DFT results

Within BLYP, Pb3SeTe2 (space group Immm) is found to have a theoretical bandgap of 0.6 eV.

Within r²SCAN, intermetallic TiTaCr4 (space group F-43m) (-1% isotropic strain within the (110) plane) is found to have a theoretical bandgap of 0.0 eV.

Within HSE06, the lithium thallium chloride LiTlCl2 (space group Cmcm) is found to have a theoretical bandgap of 4.2 eV.

Sn2GeSi (space group P3m1) (+0.75% isotropic strain within the (11-20) plane) was studied in r²SCAN, where its theoretical bandgap equals 0.0 eV.